Simulation summary

ordered Mo0.75W0.25S3 (No. 75) by rVV10 → bulk modulus 36 GPa
Ca2Zn2SiAl (No. 187) by PBEsol → bulk modulus 51 GPa
Mg2AgInS4 (Cm) by PET-OMAD-S (machine-learned potential) → bulk modulus 54 GPa
pyrite-type RuO2 by PBEsol → bulk modulus 315 GPa [observed: bulk modulus = 399 GPa (cubic Pa-3)]
MgScSi2 (No. 123) by PBEsol → bulk modulus 83 GPa
SrLi2O2 (No. 141) by LDA+U → bulk modulus 79 GPa
PbCd3TeSSe2 (Cm) by MACE-MPA-0 (machine-learned potential) → bulk modulus 26 GPa
RbCa2Cl5 (No. 71) by LDA → bulk modulus 34 GPa
SrCdSi (P63/mmc) by PET-OMat-S (machine-learned potential) → bulk modulus 40 GPa
ZrTiPt (No. 74) by PET-OMAD-S (machine-learned potential) → bulk modulus 145 GPa
Ti4Mg3 (No. 191) by PBEsol → bulk modulus 79 GPa
Sc3RuLiAg (I4/mmm) by HSE06 → bulk modulus 74 GPa